We ran PBEsol ΔSCF on r2SCAN geometries on the S–vacancy complex (S_O–V_O) in monoclinic gallia (charge 0, on the O site with 3 Ga at 1.84 to 1.94 Å, atom: S with 3 Ga at 2.23 to 2.27 Å and 4 O at 2.84 to 2.87 Å, part of the defect) (remark: such values missed their lab check, which had only other elements) and found that its S 2p core-level shift with respect to S_O in the 0 charge state is -0.31 eV.

We ran r2SCAN+rVV10 on anatase-type TiO2 with Ti-site co-doping by 1 In and 1 V per 8 formula units (lowest arrangement found, stress-free, space group Cmm2) (remark: not checked against measurements) and found that its maximum O displacement from the ideal position is 0.48 Å.

When the reaction NH2OH⁺(g) → HONH⁺(g) + H(g) (parent molecule: hydroxylamine) is calculated with ωB97M-V//ωB97X-D3(BJ) (remark: not checked against measurements), the dissociation energy (T = 0 K) is 3.97 eV.

When hydrogen trapped by the zirconium vacancy in zirconium mononitride in Fm-3m (H next to 1 N) is calculated with DFT-r2SCAN, the H Bader charge is 0.45 e and the hydrogen atomic volume V from Bader partitioning is 2.8 Å^3.

We ran r2SCAN+rVV10 on tetrakis(dimethylamido)hafnium adsorbed on a full inhibitor layer of trimethoxy(phenyl)silane (bound by SiPh(OMe)3 → SiC9H13O3* + ½ H2; 1.3 per nm²), less one molecule per cell, on W(110) (clean surface) (1.48 nm² cell) (remark: not checked against measurements) and found that its adsorption energy of the intact molecule, negative when bound is -2.85 eV.

When the reaction AsH2C(CH3)3(g) → AsHC(CH3)3* + H* (dissociative adsorption; AsHC(CH3)3 goes to the Al atom and H to the As atom) at two bonded surface atoms (bare Al and bare As) on bare AlAs(110) (1.36 nm² cell) is calculated with transition-state theory on HSE06-D3(BJ)//r2SCAN+rVV10 (remark: r2SCAN+rVV10 missed its lab check on barriers), the log10 of the surface reaction rate constant in s⁻¹, starting from the adsorbed state, at 400 °C is 3.9, the log10 of the surface reaction rate constant in s⁻¹, starting from the adsorbed state, at 550 °C is 5.5 and the log10 of the surface reaction rate constant in s⁻¹, starting from the adsorbed state, at 700 °C is 6.7.

We ran HSE06-D3(BJ)//r2SCAN+rVV10 on the reaction Ru(tmm)(CO)3 → Ru(tmm)(CO)2* + CO (Ru(tmm)(CO)3 = tricarbonyl(trimethylenemethane)ruthenium) at a full inhibitor layer of hexafluoroacetylacetone (enol) (bound by Hhfac + NH2* → C5HO2F6* + NH3; 1.7 per nm²), less one molecule per cell, on a-Si3N4 with 4.3 NH2/nm² and 4.3 NH/nm² (1.16 nm² cell) (remark: not checked against measurements; an unconfirmed saddle; its edge-sharing tetrahedra may be unusually reactive; one patch of a glass that a learned potential made; the slab has a lower form) and found that its apparent barrier (transition state vs. separated reactants) is 1.10 eV, its E_a from the adsorbed state is 1.92 eV and its transition-state energy difference between the inhibited and uninhibited surfaces (inhibited − uninhibited, each at its best site) is 0.26 eV.

We ran HSE06-D3(BJ)//r2SCAN+rVV10 on the reaction O-Hf(C5H5)(NMe2)2* + O3 → O-Hf(C5H5)(NMe2)(NMeCH2-OOOH)* (oxidant's insertion; following O-H* + HfCp(NMe2)3 → O-Hf(C5H5)(NMe2)2* + HNMe2; the grafted Hf is bonded to one O of the surface) on α-cristobalite SiO2(101) with 4.9 single silanols per nm² (1.63 nm² cell) (remark: not checked against measurements; an electron probably moves on adsorption; the surface has already gained unpaired spins) and found that its precursor-state adsorption energy before reaction (negative = bound) is -0.78 eV.

When gaseous GeF4(NHMe2) (name: (dimethylamine)tetrafluorogermanium) is calculated with ωB97X-D3(BJ), the Hirshfeld charge on Ge is 0.63 e, the least positive fluorine partial atomic charge (Hirshfeld) is -0.26 e, the maximum Hirshfeld partial charge among the F atoms is -0.23 e and the Hirshfeld charge on the dimethylamine ligand is 0.33 e.

When the gas-phase dissociative electron attachment e⁻ + AgCl(PH3) → Ag(PH3)⁻ (as loosely held pieces) + Cl is calculated with r2SCAN-D4//ωB97X-D3(BJ) (remark: not checked against measurements), the E_th (thermochemical, 0 K) is 3.27 eV.

When off-center substitutional O at the Pd site in Al3Pd2 in P-3m1 is calculated with LAK + defect scattering theory (remark: not checked against measurements), the orientationally averaged specific residual resistivity (dilute limit) is 21.6 μΩ cm per at.%.

We ran scalar-relativistic Hartree-Fock on an isolated neutral Fe–Mo atom pair (lowest electronic state found, head-on collision, by centre-of-mass energy) (remark: not checked against measurements) and found that its r_min at 10 eV is 1.632 Å, its r_min at 30 eV is 1.281 Å, its r_min at 100 eV is 1.010 Å, its r_min at 300 eV is 0.798 Å, its r_min at 1000 eV is 0.598 Å and its r_min at 3000 eV is 0.4164 Å.

When a Si dangling bond (three Si back bonds) near the interface of HfO2/SiO2/Si(001) (0.4 Å into the Si from interface 1, the upper (001) face of Si against SiO2, total charge +1, reaction: Si-H + H on an anion → bare Si + H2) is calculated with HISS (remark: one path at one site in one model; the reactants have a lower arrangement; the same calculation in HSE06 missed its lab check), the initial-state energy E_IS referenced to an isolated neutral DB, H2(g) and a hole at the silicon valence band edge is -0.60 eV.

We ran harmonic transition-state theory on RPBE//rev-vdW-DF2 on the bond scission of adsorbed CH3C(O)O that gives CH2C(O)O* and H* on ruthenium (10-11) and found that its log10 of the rate constant of the forward reaction in s⁻¹ at 200 °C is -0.2, its log10 of the rate constant of the forward reaction in s⁻¹ at 300 °C is 1.9, its log10 of the rate constant of the forward reaction in s⁻¹ at 400 °C is 3.3 and its log10(k_rev/s⁻¹) at 300 °C, per site at unit coverages is 6.2.

When polar orthorhombic (Pca21) HfO2 with Si on 3.12% of the cation sites and uncompensated vacancies on 1.56% of the O sites (stress-free, one quasi-random Hf31SiO63 cell) is calculated with r2SCAN+rVV10, the mean Born effective charge on Si atoms is 4.30 e, the mean Born effective charge on Hf atoms is 5.14 e and the mean Born effective charge on O atoms is -2.60 e.

When a random atom in amorphous InGaZnO4 generated with a cooling rate of 3 K/ps (defect-free) is calculated with r2SCAN ΔSCF (remark: not checked against measurements; a learned potential made the glass), the Ga 2p XPS binding-energy shift from the element's mean in the defect-free film (14-site average) is -0.10 eV, the XPS binding-energy shift of Ga 2p from the gallium average in the defect-free film (lowest value among 14 sites) is -0.54 eV, the Ga 2p chemical shift with respect to the average Ga 2p binding energy in the defect-free film, highest of 14 sites is 0.39 eV, the 1σ of the Ga 2p CLS (N = 14 sites) is 0.26 eV, the Ga 2p ⟨ΔE_b⟩ over the 11 sites with bonds to 4 O (zero at the mean Ga binding energy of the film without defects) is -0.15 eV and the Ga 2p ⟨ΔE_b⟩ over the 3 sites with bonds to 5 O (zero at the mean Ga binding energy of the film without defects) is 0.10 eV.